Computed values

According to BEEF-vdW, intermetallic Co₃Ga₂ (P4/mmm) (compare: mixture) has a formation energy in BEEF-vdW of -0.138 eV per atom, a spread of the formation energy over BEEF-vdW's ensemble of 0.100 eV per atom, a spread of the energy above the mixture of its competing phases of 7 meV per atom and a share of the ensemble in which it lies below the mixture of its competing phases of 0.00 %. At the BEEF-vdW level, Nb2CS MAX phase (P63/mmc) (compare: mixture) shows a formation energy in BEEF-vdW of -0.793 eV per atom, a spread of the formation energy over BEEF-vdW's ensemble of 0.158 eV per atom, a spread of the energy above the mixture of its competing phases of 22 meV per atom and a share of the ensemble in which it lies below the mixture of its competing phases of 21 %. According to BEEF-vdW, MgS (F-43m) (compare: structure) has a formation energy in BEEF-vdW of -1.494 eV per atom, a spread of the formation energy over BEEF-vdW's ensemble of 0.220 eV per atom, a spread of the energy above the lower structure in its try's report of 53 meV per atom and a share of the ensemble in which it lies below the lower structure in its try's report of 56 %. In experiments on MgS (Fm-3m), the formation enthalpy is -346 kJ/mol (298.15 K).